Q: What does MACE-MPA-0 (machine-learned potential) give for ZnHfO3 (space group R3c) (remark: doubtful)?
A: The bulk modulus is 187 GPa.